We ran B3LYP on Mg2SnCdSe4 in C2/m, No. 12 ((010) in-plane biaxial strain of +0.75%) and found that its calculated band gap is 1.21 eV.

When TiPtAu in I4mm, No. 107 is calculated with LDA, the calculated band gap is 0.00 eV.

When ZnCu3S4 in P-43m, No. 215 is calculated with LDA (VWN), the calculated band gap is 0.00 eV.

When C20H20S2 in P-1 (at 2 GPa) is calculated with HSE06+D3, the calculated band gap is 3.35 eV.

When Ca2LaInS4 in Imma (Imma order with 46% unlike pairs) is calculated with HSE06, the calculated band gap is 0.58 eV.

When Au6ZnGa in Cmmm, No. 65 (+2.25% shear deformation between [010] and [100]) is calculated with BLYP, the calculated band gap is 0.00 eV.

We ran N12 on W3Ge in Pm-3n, No. 223 and found that its calculated band gap is 0.00 eV.

When BaHgBi in P63/mmc, No. 194 is calculated with PBEsol, the calculated band gap is 0.00 eV.

We ran HSE06 on HfTi2Zn2Al2 in C2/m, No. 12 (+2.25% biaxial strain in (001), no Poisson relaxation) and found that its calculated band gap is 0.00 eV.

We ran DD-RSH-CAM on C4H3F2N in Pbca, No. 61 (at 1 GPa) and found that its calculated band gap is 6.57 eV.

We ran PBEsol on CuIn2AsSe2 in I-4m2, No. 119 and found that its calculated band gap is 0.00 eV.

When CoNi3GeSi3 in R3, No. 146 ((0001) in-plane biaxial strain of +1.5%) is calculated with PBEsol, the calculated band gap is 0.00 eV.

When Sc2FeZn4Ge2 in I4/mmm, No. 139 (lattice parameters set to Sc2FeAl4Ge2 values) is calculated with HSE06, the calculated band gap is 0.00 eV.

We ran TM on ScAuAg in I4mm and found that its calculated band gap is 0.00 eV.

When CoAu5Ga2Bi2 in P3m1, No. 156 is calculated with r²SCAN, the calculated band gap is 0.00 eV.

When K3ErV2O8 in P-3m1 is calculated with r²SCAN, the calculated band gap is 3.24 eV.

We ran PBEsol+DMFT on Ti3Si in Pm-3n and found that its calculated band gap is 0.00 eV.

We ran PBEsol on Cu2AuGaSe4 in I-42m, No. 121 (+2% biaxial strain in (100), no Poisson relaxation) and found that its calculated band gap is 0.00 eV.

When ordered Mo2In0.5Al0.5C in P-6m2, No. 187 is calculated with HSE06, the calculated band gap is 0.00 eV.

We ran WC on InSH in P-6m2, No. 187 (lattice parameters set to ScSH values) and found that its calculated band gap is 0.00 eV.

We ran SOGGA on MgNi2Ga in Fm-3m, No. 225 and found that its calculated band gap is 0.00 eV.

We ran LDA on Pb5BeS3Se3 in P3m1, No. 156 (lattice parameters set to Hg5BeS3Se3 values) and found that its calculated band gap is 0.47 eV.

We ran r²SCAN on In2Al10AsP7Sb4 in Cm, No. 8 and found that its calculated band gap is 0.50 eV.

We ran HISS on Nb3CrAl2B2 in P3m1 and found that its calculated band gap is 0.00 eV.